Computed values

We ran PBE0 on cubic Hf2PbSrO6 in Fm-3m, no. 225 and found that its calculated smallest direct gap is 5.293 eV. We ran EAM (force field) on tetragonal Ag3Co3Fe2 in P4mm, no. 99 (+1.2% uniaxial strain along [100]) and found that its energy relative to the unstrained cell is 0.591 meV/atom and its uniaxial stress, positive in tension is 1.163 GPa. We ran PBEsol on Y6ScAlN8 in P2/m and found that its volume is 13.2 Å³/atom. When tetragonal YOCl in P4/nmm (+1.5% biaxial strain in the (001) plane) is calculated with mBJ (remark: doubtful), the hole mass (harmonic mean over directions) is 1.229 m_e. When orthorhombic ordered Cd0.5Hg0.5Se in Pmn21, no. 31 is calculated with PBEsol+D3 (remark: doubtful: this method may have relaxed the cell to another structure than the given one), the volume is 26.7 Å³/atom. We ran PBEsol on tetragonal ordered LiFeP0.5As0.5 in P4mm, no. 99 (+2% biaxial strain in the (110) plane) and found that its density of states within about 0.2 eV of the Fermi level is 0.570 states/eV per atom, its energy relative to the unstrained cell is 5.579 meV/atom and its mean in-plane stress, positive in tension is 3.231 GPa. When cubic SnZrPb2O6 in Fm-3m, no. 225 is calculated with LDA, the volume is 13.4 Å³/atom. When MoSeTe in P63mc (-1.6% biaxial strain in the (0001) plane) is calculated with PBE+D3(BJ), the lattice constant a is 3.326 Å, the lattice constant c is 13.23 Å, the density is 7.923 g/cm³, the mean distance to the nearest neighbour is 2.583 Å, the shortest distance from Mo to its first shell of neighbours is 2.524 Å and the longest distance from Mo to its first shell of neighbours is 2.699 Å.